DFT results

r2SCAN+rVV10 run on La3HfO (space group Pm-3m), (110) surface (remark: perhaps lowered by a distortion) finished: specific surface energy = 1.2 J/m2
r²SCAN run on PrNi2P2 (space group I4/mmm), (001) surface, no spin finished: specific surface energy = 1.3 J/m2
r²SCAN run on chalcopyrite-type zinc tin antimonide (2 1 3) (remark: may be polar) finished: specific surface energy = 0.6 J/m2
r²SCAN run on hexagonal Ca3Au5 (11-20) (space group P-62m) finished: specific surface energy = 0.9 J/m2
r²SCAN run on trigonal Mg5NbRh6 (12-34) (space group P-3m1) finished: specific surface energy = 2.0 J/m2
r²SCAN run on monoclinic TlAsO2 (3 1 0) (space group Cc) finished: specific surface energy = 0.2 J/m2
r2SCAN+rVV10 run on NaGdBr4 (space group P2/c), (11-1) surface finished: specific surface energy = 0.2 J/m2
r²SCAN run on Zn16Ti7SnO32 (space group C2/m), (021) surface finished: specific surface energy = 1.1 J/m2
r2SCAN+rVV10 run on B2 ScRh (space group Pm-3m), (110) surface finished: specific surface energy = 2.1 J/m2
r2SCAN+rVV10 run on monoclinic Ag2HgSnTeS3 (1 1 -1) (space group Cm) (remark: perhaps lowered by a distortion) finished: specific surface energy = 0.4 J/m2
r²SCAN run on Ge2VO6 (space group C2/c), (100) surface finished: specific surface energy = 0.5 J/m2
r²SCAN run on triclinic Sr2NiTeO6 (0 1 1) (space group P-1) finished: specific surface energy = 1.1 J/m2
PBEsol run on Ti3Pd5 (space group P4/mmm), (111) surface finished: specific surface energy = 1.9 J/m2
r²SCAN run on tetragonal Ag8Mg15HgGa8Te32 (1 0 0) (space group I-4) finished: specific surface energy = 0.8 J/m2
r²SCAN run on pseudobrookite-type Sc2TiO5 (0 2 3) finished: specific surface energy = 1.1 J/m2
r2SCAN+rVV10 run on monoclinic Na2PdBr6 (0 1 2) (space group P2_1/c) finished: specific surface energy = 0.3 J/m2